Simulation summary

When LaY4N5(11-20) (space group R-3m, #166) (3.5 Å thin film) is calculated with DFT (PBE), the avg. NN distance r_NN is 2.173 angstrom, the separation of the film's two opposite outermost atomic planes is 1.908 angstrom and the shortest interatomic distance is 2.165 angstrom.
When a two-dimensional structure of BiSbSeTe2 is calculated with HSE06 hybrid DFT, the calculated widest DOS gap near the Fermi level E_F is 1.053 eV and the calculated energy of the lowest unoccupied state relative to the highest occupied state is 1.053 eV.
We ran r2SCAN meta-GGA on a sheet of ZrTe2 (space group P-3m1) (4 layers) and found that its density of electronic states g(E) within roughly 0.2 eV on either side of the Fermi level is 0.272 states/eV per atom.
We ran DFT (PBEsol) on diplatinum silicide(10-10) (space group P-62m, #189) (16.9 Å thin film) and found that its density of electronic states g(E) within roughly 0.2 eV on either side of the Fermi level is 0.234 states/eV per atom.